Q: What does DFT-PBEsol give for rhombohedral As4Ir4SSe3 (R3)?
A: The electron effective mass is 0.58 mₑ.

Q: What does optB88-vdW give for rhombohedral H2HfSe (R-3m)?
A: The electron effective mass is 0.49 mₑ.

Task: estimate the DFT-PBEsol result for tetragonal CdNa2Se4Si (I-4).
Answer: electron effective mass 0.22 mₑ

Task: estimate the vdW-DF result for monoclinic AsBK3P (Cc).
Answer: electron effective mass 0.53 mₑ